## Ga3SbN3As [#156], in the Ga3AlN3As lattice
r2SCAN-L results
density of states N(E) averaged over approximately E_F ± 0.2 eV: 0.193 states/eV per atom

## AlBAsSb [R3m]
LDA results
density of states N(E) averaged over approximately E_F ± 0.2 eV: 0.183 states/eV per atom
mean carrier speed at the Fermi energy: 3.922 10⁵ m/s